[GGA-PBEsol] In₂Ga₄NP₄As (P1): arithmetic mean of the Voigt and Reuss shear moduli = 45.24 GPa, isotropic Young's modulus in the Voigt–Reuss–Hill (VRH) scheme = 115.0 GPa, max. Γ phonon freq. (computed cell) = 536.7 cm^-1, mixing energy relative to In₆NP₄As and Ga₆NP₄As in the R3 structure = -5.654 meV/atom, Voigt-Reuss-Hill Poisson ratio ν_VRH = 0.271, Vickers hardness (empirical model) = 6.832 GPa
[GGA-PBEsol] FeWF₆ (Fm3̄m): arithmetic mean of the Voigt and Reuss shear moduli = 24.51 GPa, isotropic Young's modulus in the Voigt–Reuss–Hill (VRH) scheme = 67.41 GPa, elastic stiffness coefficient c11 = 168.1 GPa, elastic stiffness coefficient c12 = 50.71 GPa, elastic stiffness coefficient c44 = 12.39 GPa, maximum local spin moment = 3.507 Bohr magnetons
[PET-OMAD-S (machine-learned potential)] Ti₂NbAl₃ (Cmmm): arithmetic mean of the Voigt and Reuss shear moduli = 63.95 GPa, isotropic Young's modulus in the Voigt–Reuss–Hill (VRH) scheme = 161.7 GPa, Voigt-Reuss-Hill Poisson ratio ν_VRH = 0.264, longitudinal wave speed cL in a polycrystal = 6.535 km s⁻¹, aggregate shear-wave velocity VS = 3.699 km s⁻¹, elastic-constant Debye temperature TD = 486.4 K
[r²SCAN] AlBP₂ (Cm): arithmetic mean of the Voigt and Reuss shear moduli = 80.32 GPa, isotropic Young's modulus in the Voigt–Reuss–Hill (VRH) scheme = 195.3 GPa, max. Γ phonon freq. (computed cell) = 699.6 cm^-1, mixing energy relative to BP and AlP in the P63mc structure = 274.9 meV/atom, Voigt-Reuss-Hill Poisson ratio ν_VRH = 0.216, Vickers hardness (empirical model) = 12.13 GPa
[PET-MAD-S 1.6 (machine-learned potential)] AlGa₃SnAs₂Se (Cm): arithmetic mean of the Voigt and Reuss shear moduli = 32.39 GPa, isotropic Young's modulus in the Voigt–Reuss–Hill (VRH) scheme = 80.36 GPa, max. Γ phonon freq. (computed cell) = 342.0 cm^-1, mixing energy relative to Ga₄SnAs₂Se and Al₄SnAs₂Se in the I4̄2m structure = 0.493 meV/atom, Voigt-Reuss-Hill Poisson ratio ν_VRH = 0.241, longitudinal wave speed cL in a polycrystal = 4.410 km s⁻¹
[PET-OMAD-S (machine-learned potential)] AgGaSiSe₄ (I4̄): arithmetic mean of the Voigt and Reuss shear moduli = 17.51 GPa, isotropic Young's modulus in the Voigt–Reuss–Hill (VRH) scheme = 45.11 GPa, elastic stiffness coefficient c11 = 52.12 GPa, elastic stiffness coefficient c12 = 18.56 GPa, elastic stiffness coefficient c13 = 32.20 GPa, elastic stiffness coefficient c33 = 53.45 GPa
[MACE-MPA-0 (machine-learned potential)] Li₃Sc₃Ag₃Al₂Ga (Imm2): arithmetic mean of the Voigt and Reuss shear moduli = 34.79 GPa, isotropic Young's modulus in the Voigt–Reuss–Hill (VRH) scheme = 89.59 GPa, max. Γ phonon freq. (computed cell) = 375.9 cm^-1, mixing energy relative to LiScAgAl and LiScAgGa in the F4̄3m structure = 1.435 meV/atom, Voigt-Reuss-Hill Poisson ratio ν_VRH = 0.288, longitudinal wave speed cL in a polycrystal = 4.887 km s⁻¹
[PET-OMat-S (machine-learned potential)] BaIr₂Sb₂ (I4/mmm): arithmetic mean of the Voigt and Reuss shear moduli = 22.52 GPa, isotropic Young's modulus in the Voigt–Reuss–Hill (VRH) scheme = 59.91 GPa, elastic stiffness coefficient c11 = 113.9 GPa, elastic stiffness coefficient c12 = 65.04 GPa, elastic stiffness coefficient c13 = 51.62 GPa, elastic stiffness coefficient c33 = 49.66 GPa
[GGA-PBEsol] Hg₇S₄Te₃ (R3m): arithmetic mean of the Voigt and Reuss shear moduli = 14.80 GPa, isotropic Young's modulus in the Voigt–Reuss–Hill (VRH) scheme = 40.35 GPa, elastic stiffness coefficient c11 = 74.09 GPa, elastic stiffness coefficient c12 = 37.23 GPa, elastic stiffness coefficient c13 = 34.63 GPa, elastic stiffness coefficient c33 = 81.88 GPa
[MACE-MPA-0 (machine-learned potential)] HfSn₂GeO₈ (P2/m): arithmetic mean of the Voigt and Reuss shear moduli = 95.57 GPa, isotropic Young's modulus in the Voigt–Reuss–Hill (VRH) scheme = 245.0 GPa, Voigt-Reuss-Hill Poisson ratio ν_VRH = 0.282, longitudinal wave speed cL in a polycrystal = 6.625 km s⁻¹, aggregate shear-wave velocity VS = 3.651 km s⁻¹, elastic-constant Debye temperature TD = 530.6 K
[PET-OMAD-S (machine-learned potential)] SrPd₂SnP (I4mm): arithmetic mean of the Voigt and Reuss shear moduli = 32.20 GPa, isotropic Young's modulus in the Voigt–Reuss–Hill (VRH) scheme = 85.72 GPa, elastic stiffness coefficient c11 = 135.7 GPa, elastic stiffness coefficient c12 = 41.14 GPa, elastic stiffness coefficient c13 = 72.43 GPa, elastic stiffness coefficient c33 = 119.9 GPa
[GGA-PBEsol] CdZn₂HgSTe₃ (Amm2): arithmetic mean of the Voigt and Reuss shear moduli = 18.26 GPa, isotropic Young's modulus in the Voigt–Reuss–Hill (VRH) scheme = 48.78 GPa, max. Γ phonon freq. (computed cell) = 256.1 cm^-1, mixing energy relative to CdHg₃STe₃ and CdZn₃STe₃ in the Amm2 structure = 11.46 meV/atom, Voigt-Reuss-Hill Poisson ratio ν_VRH = 0.336, longitudinal wave speed cL in a polycrystal = 3.438 km s⁻¹
[MACE-MPA-0 (machine-learned potential)] HfZrAg₂ (P4mm) (remark: doubtful: it relaxed to a cell whose proportions differ from the given one's by over 8%): arithmetic mean of the Voigt and Reuss shear moduli = 38.78 GPa, isotropic Young's modulus in the Voigt–Reuss–Hill (VRH) scheme = 103.3 GPa, elastic stiffness coefficient c11 = 171.9 GPa, elastic stiffness coefficient c12 = 106.1 GPa, elastic stiffness coefficient c13 = 101.2 GPa, elastic stiffness coefficient c33 = 91.61 GPa
[MACE-MPA-0 (machine-learned potential)] Hf₂ZrGa₃Al₆ (Fmmm): arithmetic mean of the Voigt and Reuss shear moduli = 79.78 GPa, isotropic Young's modulus in the Voigt–Reuss–Hill (VRH) scheme = 190.7 GPa, max. Γ phonon freq. (computed cell) = 287.1 cm^-1, mixing energy relative to HfGaAl₂ and ZrGaAl₂ in the I4/mmm structure = -2.229 meV/atom, Voigt-Reuss-Hill Poisson ratio ν_VRH = 0.195, longitudinal wave speed cL in a polycrystal = 5.613 km s⁻¹
[PET-MAD-S 1.6 (machine-learned potential)] AlNb₂Mo₂W (Cm): arithmetic mean of the Voigt and Reuss shear moduli = 66.31 GPa, isotropic Young's modulus in the Voigt–Reuss–Hill (VRH) scheme = 176.6 GPa, max. Γ phonon freq. (computed cell) = 326.0 cm^-1, mixing energy relative to AlNb₂Mo₃ and AlNb₂W₃ in the Cmmm structure = 8.891 meV/atom, Voigt-Reuss-Hill Poisson ratio ν_VRH = 0.332, longitudinal wave speed cL in a polycrystal = 5.131 km s⁻¹
[PET-OMat-S+D3(BJ) (machine-learned potential)] YTeI (P4/nmm): arithmetic mean of the Voigt and Reuss shear moduli = 13.05 GPa, isotropic Young's modulus in the Voigt–Reuss–Hill (VRH) scheme = 36.04 GPa, elastic stiffness coefficient c11 = 60.29 GPa, elastic stiffness coefficient c12 = 51.05 GPa, elastic stiffness coefficient c13 = 31.25 GPa, elastic stiffness coefficient c33 = 107.8 GPa
[GGA-PBEsol] AgAlGeSe2S2 (C2): arithmetic mean of the Voigt and Reuss shear moduli = 20.62 GPa, isotropic Young's modulus in the Voigt–Reuss–Hill (VRH) scheme = 52.54 GPa, max. Γ phonon freq. (computed cell) = 428.6 cm^-1, mixing energy relative to AgAlGeSe₄ and AgAlGeS₄ in the I4̄ structure = 3.029 meV/atom, Voigt-Reuss-Hill Poisson ratio ν_VRH = 0.274, longitudinal wave speed cL in a polycrystal = 3.850 km s⁻¹
[PET-OMat-S (machine-learned potential)] Sc₂Co₅IrB₄ (Cmmm): arithmetic mean of the Voigt and Reuss shear moduli = 113.4 GPa, isotropic Young's modulus in the Voigt–Reuss–Hill (VRH) scheme = 290.9 GPa, max. Γ phonon freq. (computed cell) = 753.2 cm^-1, Voigt-Reuss-Hill Poisson ratio ν_VRH = 0.283, longitudinal wave speed cL in a polycrystal = 6.850 km s⁻¹, aggregate shear-wave velocity VS = 3.770 km s⁻¹
[MACE-MPA-0 (machine-learned potential)] Cu₂HfAs₂ (P3̄m1): arithmetic mean of the Voigt and Reuss shear moduli = 29.68 GPa, isotropic Young's modulus in the Voigt–Reuss–Hill (VRH) scheme = 81.40 GPa, elastic stiffness coefficient c11 = 170.0 GPa, elastic stiffness coefficient c12 = 80.46 GPa, elastic stiffness coefficient c13 = 70.10 GPa, elastic stiffness coefficient c33 = 167.5 GPa
[GGA-PBEsol] Cd₅PbSe₆ (C2/m): arithmetic mean of the Voigt and Reuss shear moduli = 30.27 GPa, isotropic Young's modulus in the Voigt–Reuss–Hill (VRH) scheme = 78.91 GPa, max. Γ phonon freq. (computed cell) = 165.6 cm^-1, mixing energy relative to PbSe and CdSe in the Fm3̄m structure = -9.971 meV/atom, Voigt-Reuss-Hill Poisson ratio ν_VRH = 0.303, longitudinal wave speed cL in a polycrystal = 3.803 km s⁻¹
[PET-MAD-S 1.6 (machine-learned potential)] RaSrSeTe (R3m): arithmetic mean of the Voigt and Reuss shear moduli = 17.81 GPa, isotropic Young's modulus in the Voigt–Reuss–Hill (VRH) scheme = 45.40 GPa, elastic stiffness coefficient c11 = 56.64 GPa, elastic stiffness coefficient c12 = 19.00 GPa, elastic stiffness coefficient c13 = 25.38 GPa, elastic stiffness coefficient c33 = 49.77 GPa
[PET-MAD-S 1.6 (machine-learned potential)] FrCs₃Cl₄ (Cmmm): arithmetic mean of the Voigt and Reuss shear moduli = 5.54 GPa, isotropic Young's modulus in the Voigt–Reuss–Hill (VRH) scheme = 14.66 GPa, Voigt-Reuss-Hill Poisson ratio ν_VRH = 0.323, longitudinal wave speed cL in a polycrystal = 2.410 km s⁻¹, aggregate shear-wave velocity VS = 1.231 km s⁻¹, elastic-constant Debye temperature TD = 116.9 K
[MACE-MPA-0 (machine-learned potential)] Mg₂CdHgTe₄ (Pm): arithmetic mean of the Voigt and Reuss shear moduli = 8.99 GPa, isotropic Young's modulus in the Voigt–Reuss–Hill (VRH) scheme = 23.39 GPa, max. Γ phonon freq. (computed cell) = 238.5 cm^-1, mixing energy relative to MgCdTe₂ and MgHgTe₂ in the Amm2 structure = -1.165 meV/atom, Voigt-Reuss-Hill Poisson ratio ν_VRH = 0.301, longitudinal wave speed cL in a polycrystal = 2.533 km s⁻¹
[PET-OMat-S (machine-learned potential)] Cu2ScInS3Te (P1): arithmetic mean of the Voigt and Reuss shear moduli = 17.92 GPa, isotropic Young's modulus in the Voigt–Reuss–Hill (VRH) scheme = 48.08 GPa, max. Γ phonon freq. (computed cell) = 341.6 cm^-1, Voigt-Reuss-Hill Poisson ratio ν_VRH = 0.342, longitudinal wave speed cL in a polycrystal = 4.033 km s⁻¹, aggregate shear-wave velocity VS = 1.978 km s⁻¹
[PET-MAD-S 1.6 (machine-learned potential)] MgYCuZn (F4̄3m): arithmetic mean of the Voigt and Reuss shear moduli = 28.06 GPa, isotropic Young's modulus in the Voigt–Reuss–Hill (VRH) scheme = 73.30 GPa, elastic stiffness coefficient c11 = 89.69 GPa, elastic stiffness coefficient c12 = 49.55 GPa, elastic stiffness coefficient c44 = 35.13 GPa, Voigt-Reuss-Hill Poisson ratio ν_VRH = 0.306
[GGA-PBEsol] Y₄Lu₂WO₁₂ (P1̄): arithmetic mean of the Voigt and Reuss shear moduli = 71.56 GPa, isotropic Young's modulus in the Voigt–Reuss–Hill (VRH) scheme = 186.0 GPa, max. Γ phonon freq. (computed cell) = 785.7 cm^-1, mixing energy relative to Y₆WO₁₂ and Lu₆WO₁₂ in the R3̄ structure = 0.121 meV/atom, Voigt-Reuss-Hill Poisson ratio ν_VRH = 0.300, longitudinal wave speed cL in a polycrystal = 5.883 km s⁻¹
[MACE-MPA-0 (machine-learned potential)] Nb₂V₂GeSi (P4mm): arithmetic mean of the Voigt and Reuss shear moduli = 66.19 GPa, isotropic Young's modulus in the Voigt–Reuss–Hill (VRH) scheme = 173.8 GPa, elastic stiffness coefficient c11 = 203.4 GPa, elastic stiffness coefficient c12 = 173.6 GPa, elastic stiffness coefficient c13 = 84.95 GPa, elastic stiffness coefficient c33 = 299.8 GPa
[MACE-MPA-0+D3(BJ) (machine-learned potential)] ZrTiSe₄Br₄ (C2): arithmetic mean of the Voigt and Reuss shear moduli = 17.41 GPa, isotropic Young's modulus in the Voigt–Reuss–Hill (VRH) scheme = 42.70 GPa, Voigt-Reuss-Hill Poisson ratio ν_VRH = 0.227
[BEEF-vdW] CdSiTeO₆ (P312): arithmetic mean of the Voigt and Reuss shear moduli = 58.40 GPa, isotropic Young's modulus in the Voigt–Reuss–Hill (VRH) scheme = 151.3 GPa, elastic stiffness coefficient c11 = 293.3 GPa, elastic stiffness coefficient c12 = 124.5 GPa, elastic stiffness coefficient c13 = 57.47 GPa
[MACE-MPA-0 (machine-learned potential)] Sn₃Ge₃S₂Se₂Te₂ (Cm): arithmetic mean of the Voigt and Reuss shear moduli = 10.22 GPa, isotropic Young's modulus in the Voigt–Reuss–Hill (VRH) scheme = 27.17 GPa, max. Γ phonon freq. (computed cell) = 221.4 cm^-1, Voigt-Reuss-Hill Poisson ratio ν_VRH = 0.330, longitudinal wave speed cL in a polycrystal = 2.735 km s⁻¹, aggregate shear-wave velocity VS = 1.379 km s⁻¹
[GFN1-xTB (tight binding)] SnGe₄Si (P3m1): arithmetic mean of the Voigt and Reuss shear moduli = 29.98 GPa, isotropic Young's modulus in the Voigt–Reuss–Hill (VRH) scheme = 78.30 GPa, elastic stiffness coefficient c11 = 107.1 GPa, elastic stiffness coefficient c12 = 46.17 GPa, elastic stiffness coefficient c13 = 43.89 GPa, elastic stiffness coefficient c33 = 123.6 GPa
[EAM (force field)] TaCu₂ (Fmmm) (remark: doubtful: it relaxed to a cell whose proportions differ from the given one's by over 8%): arithmetic mean of the Voigt and Reuss shear moduli = 42.85 GPa, isotropic Young's modulus in the Voigt–Reuss–Hill (VRH) scheme = 114.7 GPa, max. Γ phonon freq. (computed cell) = 245.3 cm^-1, Voigt-Reuss-Hill Poisson ratio ν_VRH = 0.339, longitudinal wave speed cL in a polycrystal = 3.730 km s⁻¹, aggregate shear-wave velocity VS = 1.842 km s⁻¹